First-principles data

r2SCAN predicts that LaMg11Pt (No. 12) has a N_5d(EF) of La in states/(eV·La atom) of 1.65, a N_4f(EF) of La in states/(eV·La atom) of 0.10 and a N_5d(EF) of Pt in states/(eV·Pt atom) of 0.21. r2SCAN predicts that Sr4PdAg3 (No. 25) has an ε2^inter(3 eV) of 4.7 and an ε2^inter(5 eV) of 2.6. r2SCAN gives La6Ti3S14 (No. 143) a magnetic moment per atom of 0.0 μ_B/atom. r2SCAN predicts that Ta3Al3B (No. 227) has a ⟨q_Bader⟩(Ta) of 0.82 e, a ⟨q_Bader⟩(Al) of -0.22 e and a ⟨q_Bader⟩(B) of -1.80 e. r2SCAN gives Sm3Co2Ge4 (No. 12) a Ge 4p orbital occupancy per atom of 2.9 and a centroid of the occupied Ge 4p PDOS (EF = 0) of -2.83 eV. r2SCAN gives Ni3PdO (Pm-3m) an absorption cross section per unit volume of a small sphere in water from 400 to 700 nm of 15 μm²/μm³ and an absorption cross section per unit volume of a small sphere in water from 700 to 1350 nm of 5.8 μm²/μm³. r2SCAN gives La3Mg7Pt4 (No. 12) a N_5d(EF) of La in states/(eV·La atom) of 1.18, a N_4f(EF) of La in states/(eV·La atom) of 0.13 and a N_5d(EF) of Pt in states/(eV·Pt atom) of 0.17. r2SCAN predicts that Gd7Rh3 (No. 186) has an avg. Bader vol. (Gd) of 23.9 Å³ and an avg. Bader vol. (Rh) of 32.1 Å³.